* Ca2YAu2AgIn3 in Cm, substitutional hafnium on the calcium site, on 1 of 6 sublattice sites: PET-OMat-S (machine-learned potential) substitutional energy 0.99 eV
* PtNi2Ge4 (10-11) in R-3m, slab thickness = 9.8 Å: DFT (LDA) (remark: doubtful: it includes the strain energy of another functional's geometry) specific surface energy 1.23 J/m²